We ran HSE06 on neutral V$_\text{Al}$ in GaAlS$_{3}$ in Pnma, No. 62 (40-atom simulation cell, with respect to the elemental phases) (remark: doubtful: it includes the strain energy of another functional's geometry) and found that its formation energy is 5.35 eV.

When Na2TlAs in P21/m is calculated with PBEsol (remark: without LO-TO splitting), the highest zone-center phonon is 190 cm-1.